According to LAK + Boltzmann transport with a constant mean free path, Ti6Si2B in P-62m (r2SCAN structure) (remark: not checked against measurements) has a relative resistivity change in a transverse magnetic field (orbital effect, averaged over three axes, B times mean free path of 100 T nm) of 0.47 %, a relative resistivity change in a transverse magnetic field (orbital effect, averaged over three axes, B times mean free path of 1000 T nm) of 25 %, an orbital LMR at B × MFP = 100 T nm (mean of three axes) of 0.24 % and an orbital LMR at B × MFP = 1000 T nm (mean of three axes) of 12 %.

At the transition-state theory on optB88-vdW//r2SCAN+rVV10 level, tris(acetylacetonato)ruthenium adsorbed on a full inhibitor layer of acetic acid (bound by AcOH + OH* → C2H3O2* + H2O; 0.7 per nm²) on methylated amorphous SiO₂ as a model for SiOCH, with 2.8 Si–CH₃ nm⁻² and 1.4 OH nm⁻² (1.45 nm² periodic slab, gas held at 10 Pa) (remark: not checked against measurements; crowded by its periodic images; one patch of a glass that a learned potential made; the slab may have a lower form; with estimated vibrations) shows a log10 θeq of the intact molecule at 250 °C, neglecting reactions of -2.5.

At the RPBE//rev-vdW-DF2 level, the reaction CoH(PF3)4(g) + Al(C2H5)3(g) → CoAl(s) + 4 PF3(g) + 3 C2H4(g) + 2 H2(g) (remark: this method missed its lab check, putting depositions too far uphill) shows a reaction energy (electronic) of 2.63 eV, a Gibbs free energy change at 200 °C for gaseous reactants and products each at 1 bar of -2.78 eV, a Gibbs free energy change at 300 °C for gaseous reactants and products each at 1 bar of -3.76 eV and a Gibbs free energy change at 400 °C for gaseous reactants and products each at 1 bar of -4.72 eV.

At the r2SCAN+rVV10 level, a C atom (in C5HF6O2; bonded to H and 2 C) of reacted hexafluoroacetylacetone (enol) (split into C5HF6O2 (on Zr) and H (on O)) on hydroxyl-covered monoclinic ZrO₂(1̄11) with a bridging OH density of 4.5 × 10¹⁴ cm⁻² (coverage = 0.75/nm2) (remark: other products may be lower) shows a carbon–hydrogen bond length of 1.08 Å, a lower end of the C–C bond-length range of 1.39 Å, a largest bonded C–C distance of 1.42 Å and a z − z(top heavy atom of the adsorbate-free surface) of 2.0 Å.